DFT results

bare W(110) versus amorphous SiO2 with 4.1 OH per nm², initial uptake of TaCl5 after the inhibitor aniline (100 Pa; a full layer wherever it stays), precursor at 10 Pa
functional: transition-state theory on optB88-vdW//r2SCAN+rVV10 (no better than guessing on published processes)
remark: r2SCAN+rVV10 missed its lab check on sticking probabilities; first steps on ideal surfaces, not a film's selectivity; one patch of a glass that a learned potential made; the slab has a lower form; this approach missed its lab check on selectivity; uptake on W(110) may be too high
decadic logarithm of the uptake rate ratio r(W(110))/r(SiO2) at 250 °C: 0.0
decadic logarithm of the uptake rate ratio r(W(110))/r(SiO2) at 400 °C: 0.1
decadic logarithm of the uptake rate ratio r(W(110))/r(SiO2) at 550 °C: 0.2